Calculated properties

DFT-r2SCAN run on intermetallic LiCo5Al6 [Cmmm] finished: reflectance at 450 nm = 34 %, reflectance at 550 nm = 43 %, reflectance at 633 nm = 53 %, reflectance at 650 nm = 53 %
DFT-r2SCAN run on intermetallic La3MgPt [C2/m] finished: reflectance at 450 nm = 56 %, reflectance at 550 nm = 61 %, reflectance at 633 nm = 66 %, reflectance at 650 nm = 66 %
DFT-r2SCAN run on TiTaB4 [I-4m2] finished: reflectance at 450 nm = 43 %, reflectance at 550 nm = 50 %, reflectance at 633 nm = 61 %, reflectance at 650 nm = 64 %
DFT-r2SCAN run on Ti3Si [Pmmn] finished: reflectance at 450 nm = 51 %, reflectance at 550 nm = 55 %, reflectance at 633 nm = 56 %, reflectance at 650 nm = 56 %
DFT-r2SCAN run on intermetallic Ca2Ir3ZnAl4 [P-4m2] finished: reflectance at 450 nm = 55 %, reflectance at 550 nm = 58 %, reflectance at 633 nm = 67 %, reflectance at 650 nm = 68 %
DFT-r2SCAN run on intermetallic Pt4Cu4Au5 [I4/m] finished: reflectance at 450 nm = 57 %, reflectance at 550 nm = 63 %, reflectance at 633 nm = 66 %, reflectance at 650 nm = 67 %
DFT-r2SCAN run on ZrGaSi (zirconium gallium silicide) [Cmcm] finished: reflectance at 450 nm = 55 %, reflectance at 550 nm = 50 %, reflectance at 633 nm = 46 %, reflectance at 650 nm = 46 %
r2SCAN+rVV10 run on La4ZrN4 (lanthanum zirconium nitride) [R-3m] finished: reflectance at 450 nm = 24 %, reflectance at 550 nm = 14 %, reflectance at 633 nm = 33 %, reflectance at 650 nm = 38 %
DFT-r2SCAN run on intermetallic Ba2Zn4GaSn3 [P-4m2] finished: reflectance at 450 nm = 58 %, reflectance at 550 nm = 54 %, reflectance at 633 nm = 51 %, reflectance at 650 nm = 50 %
DFT-r2SCAN run on intermetallic BaPt6Al12 [R-3m] finished: reflectance at 450 nm = 55 %, reflectance at 550 nm = 54 %, reflectance at 633 nm = 56 %, reflectance at 650 nm = 56 %
DFT-r2SCAN run on AlV4C2P [P-6m2] finished: reflectance at 450 nm = 47 %, reflectance at 550 nm = 51 %, reflectance at 633 nm = 51 %, reflectance at 650 nm = 52 %
DFT-r2SCAN run on Ca2Pd3AuAs4 (calcium palladium gold arsenide) [P-4m2] finished: reflectance at 450 nm = 32 %, reflectance at 550 nm = 46 %, reflectance at 633 nm = 59 %, reflectance at 650 nm = 62 %
DFT-r2SCAN run on Sc2PdGa [Pmma] finished: reflectance at 450 nm = 43 %, reflectance at 550 nm = 51 %, reflectance at 633 nm = 51 %, reflectance at 650 nm = 51 %
DFT-r2SCAN run on intermetallic Hf2Rh3Zn2 [C2/m] finished: reflectance at 450 nm = 42 %, reflectance at 550 nm = 49 %, reflectance at 633 nm = 51 %, reflectance at 650 nm = 51 %
DFT-r2SCAN run on Nb14MoRu [Cmmm] finished: reflectance at 450 nm = 58 %, reflectance at 550 nm = 61 %, reflectance at 633 nm = 62 %, reflectance at 650 nm = 62 %
DFT-r2SCAN run on Sr2Pt4InAs3 (strontium platinum indium arsenide) [P-4m2] finished: reflectance at 450 nm = 36 %, reflectance at 550 nm = 48 %, reflectance at 633 nm = 51 %, reflectance at 650 nm = 51 %
DFT-r2SCAN run on Hg4InBr (mercury indium bromide) [P-1] finished: reflectance at 450 nm = 52 %, reflectance at 550 nm = 50 %, reflectance at 633 nm = 52 %, reflectance at 650 nm = 53 %
DFT-r2SCAN run on intermetallic Ti5ZnAl2 [I4/mmm] finished: reflectance at 450 nm = 54 %, reflectance at 550 nm = 51 %, reflectance at 633 nm = 55 %, reflectance at 650 nm = 56 %
DFT-r2SCAN run on intermetallic CuAl [Cm] finished: reflectance at 450 nm = 72 %, reflectance at 550 nm = 70 %, reflectance at 633 nm = 70 %, reflectance at 650 nm = 70 %
DFT-r2SCAN run on HfNiCuZn [F-43m] finished: reflectance at 450 nm = 31 %, reflectance at 550 nm = 52 %, reflectance at 633 nm = 52 %, reflectance at 650 nm = 51 %
DFT-r2SCAN run on ordered Ba0.75Sr0.25Pt2 [R3m] finished: reflectance at 450 nm = 45 %, reflectance at 550 nm = 63 %, reflectance at 633 nm = 58 %, reflectance at 650 nm = 57 %
DFT-r2SCAN run on intermetallic BaZn2Ga2 [P4/nmm] finished: reflectance at 450 nm = 52 %, reflectance at 550 nm = 53 %, reflectance at 633 nm = 50 %, reflectance at 650 nm = 50 %
DFT-r2SCAN run on intermetallic Nb5Al3 [I4/mcm] finished: reflectance at 450 nm = 57 %, reflectance at 550 nm = 56 %, reflectance at 633 nm = 55 %, reflectance at 650 nm = 56 %
DFT-r2SCAN run on intermetallic Mg2Au4Al3 [Cmce] finished: reflectance at 450 nm = 59 %, reflectance at 550 nm = 61 %, reflectance at 633 nm = 70 %, reflectance at 650 nm = 71 %